Calculated properties

La₅GaTe₄ (I4/m) / r2SCAN+rVV10 / occupation n_4p per Ga atom: 2.3 / EF-referenced center of mass of the occupied Ga 4p partial DOS: -0.88 eV / occupation n_5s per Te atom: 1.6 / EF-referenced center of mass of the occupied Te 5s partial DOS: -12.06 eV / occupation n_5p per Te atom: 4.4 / EF-referenced center of mass of the occupied Te 5p partial DOS: -3.80 eV
CaSeO₃ (Pnma) / r²SCAN / electron effective mass m*: 1.90 m0
K₃CeAc₂Se₆ (C2/m) / r2SCAN+rVV10 / magnetic moment on the cerium atom: 1.02 μ_B
Au3InBi (P21/m) / r²SCAN / minimum Au–In interatomic distance: 2.77 Å / minimum Au–Bi interatomic distance: 2.92 Å